[r²SCAN+rVV10] orthorhombic Ti₄N (110) (Cmmm, No. 65): surface energy per unit area = 2.40 J m⁻²